Computed values

crystal, symmetry, system, method, result
tetragonal Pt8Be intermetallic, #139, -, r2SCAN, crystallographic density Dx 19.75 g cm⁻³; cohesive energy Ec 5.61 eV/atom; N(EF) 0.796 per eV per atom
monoclinic Nd2IrAg intermetallic, #11, -, r2SCAN, crystallographic density Dx 9.64 g cm⁻³; energy above the convex hull of competing phases -21 meV per atom; N(EF) 0.65 per eV per atom
CrVO4-type titanium orthosilicate, -, -, r2SCAN, cell volume per atom 11 Å³/atom
hexagonal lanthanum hafnium nitride LaHf2N3, #194, -, r2SCAN, cell volume per atom 13 Å³/atom
monoclinic MgIn10Se10S6, #10, -, r2SCAN+rVV10, cell volume per atom 25 Å³/atom
ScCuSb, P3m1, compare: mixture, PBEsol, GGA-PBEsol atomic volume 18.76 Å³/atom; PBEsol formation enthalpy ΔHf at 0 K -0.631 eV/atom
monoclinic Ga4SbAsP2, #7, -, r2SCAN+rVV10, theoretical minimum direct band gap 1.12 eV
tetragonal yttrium titanium germanide YTiGe, #139, -, r2SCAN, shear modulus of elasticity 60 GPa; Young's modulus (Y) 148 GPa
tetragonal potassium iridium antimonide KIrSb, #129, -, r2SCAN+rVV10, crystallographic density Dx 7.33 g cm⁻³; energy above the convex hull of competing phases 100 meV per atom; cohesive energy Ec 4.06 eV/atom; N(EF) 0.72 per eV per atom
orthorhombic terbium orthochromite, -, -, r2SCAN+U, E_f -3.2 eV/atom
cubic Hf3SiO8, #215, -, r2SCAN, crystallographic density Dx 9.20 g cm⁻³; cohesive energy Ec 7.43 eV/atom
rhombohedral W6MoSe6S8, #146, "neutral molybdenum vacancy, under molybdenum-rich conditions", r2SCAN+rVV10, energy of formation 6.1 eV